GGA-PBEsol gives Zr₃Hf (Pm3̄m) a bulk modulus K of 100 GPa.